Simulation summary

oxygen solute at the Σ7 CSL symmetric tilt boundary (321)[-111] in fcc copper, one solute atom per 0.96 nm² by RPBE (remark: the same calculation in r2SCAN missed its lab check) -> energy change on moving the solute from an interstitial site in bulk Cu to the most stable segregation site -0.78 eV